Simulation summary

Task: estimate the r²SCAN result for Zn at the (11-22)[1-100] symmetric tilt grain boundary of hcp Ru (substituting for Ru 2.3 Å from the boundary plane, one solute atom per 0.95 nm²) (remark: this method missed its lab check).
Answer: segregation energy from a substitutional site in bulk Ru (negative if bound) -0.16 eV